## Ge placed in a single Ti vacancy 1.3 Å below the γ-TiAl(110) surface with Al termination, (hkl) based on the 4-atom cell
RPBE on rescaled rev-vdW-DF2 geometries results
remark: the same calculation in rev-vdW-DF2 missed its lab check on pure metals
substitutional energy of Ge at the Ti site (μ_Ge and μ_Ti from the pure solids): -0.15 eV
segregation energy E_seg with respect to the same type of site at a depth of 4.2 Å (negative if this site is favoured): -0.31 eV

## Si dangling bond back-bonded to two Si and one O near the interface of the HfO2/SiO2/Si(001) stack, 0.5 Å into the Si from interface 4, the lower (001) face of Si against SiO2, total charge 0, reaction: Si-H + H′2 → Si-H′ + HH′
r2SCAN+rVV10 results
remark: one path at one site in one model; the same calculation in HSE06 missed its lab check
reverse energy barrier: 2.30 eV

## AlN, layered hexagonal, buckling suppressed by constraint, Ge dopant on 6.25% and compensating V_cation on 2.08% of cation sites, stress-free, Al44Ge3N48 SQS supercell, one configuration
r2SCAN+rVV10 results
remark: not checked against measurements
unit-cell edge length a: 3.289 angstrom
lattice parameter c: 4.161 angstrom

## isolated neutral Al–Se diatomic system, ΔE = E_pair − ΣE_atom, lowest electronic state identified
scalar-relativistic MP2 results
remark: not checked against measurements
interaction energy at a separation of 1.2 Å: 33.09 eV
interaction energy at a separation of 1.3 Å: 21.19 eV
interaction energy at a separation of 1.4 Å: 12.67 eV
interaction energy at a separation of 1.5 Å: 6.651 eV
interaction energy at a separation of 1.6 Å: 2.513 eV
interaction energy at a separation of 1.8 Å: -1.993 eV

## alpha-quartz SiO2 in P3221, Ga on Si's site next to N on O's site, charge +1, spin 1/2, about C1 symmetry, nucleus: O with 1 Si at 1.60 Å and 1 Ga at 1.77 Å, 2.67 Å from the atom with the most spin
DD-PBE0 on HSE06 geometries results
isotropic ¹⁷O hyperfine constant A_iso: -6.62 MHz
A_dip(¹⁷O) (A∥ = A_iso + 2A_dip): -1.69 MHz
oxygen-17 quadrupole coupling constant (QCC): -4.69 MHz
spin density integrated over the atom's Voronoi cell: 0.009 electrons

## wurtzite Al0.75Sc0.25N with La on 8.33% of the cation sites, (0001) film at -2% biaxial strain, one quasi-random Al32Sc12La4N48 cell
r2SCAN+rVV10 results
mean Bader net atomic charge on aluminum: 2.49 e
mean Bader net atomic charge on lanthanum: 1.78 e
mean Bader net atomic charge on scandium: 1.87 e
mean Bader net atomic charge on nitrogen: -2.28 e

## amorphous InGaZnO4 of low density (4.75 g/cm³), Ga atom (neighbours O at 1.88, 1.92, 2.00 and 2.01 Å; H at 1.68 Å; nearest metal Zn at 2.77 Å; 1.68 Å from the defect) at interstitial H (charge -1; as H on metal; nearest metals Ga at 1.7 Å, Zn at 1.8 Å, Ga at 3.1 Å, In at 3.4 Å and In at 3.5 Å)
LAK ΔSCF on r2SCAN geometries results
remark: not checked against measurements; a learned potential made the glass; usually not the lowest form at this charge; without the cell's charged background, about 0.2 eV higher per unit of positive charge
ΔBE(Ga 2p) relative to the Ga mean in the defect-free film: -0.31 eV

## TiSi2 in Fddd, one Cl atom captured by the Si monovacancy
RPBE on rescaled r2SCAN geometries results
remark: not checked against measurements
base-10 logarithm of the number of vacancies per host atom needed to bind half of the chlorine atoms at 100 °C: -63.5
base-10 logarithm of the number of vacancies per host atom needed to bind half of the chlorine atoms at 400 °C: -35.2
base-10 logarithm of the number of vacancies per host atom needed to bind half of the chlorine atoms at 800 °C: -22.1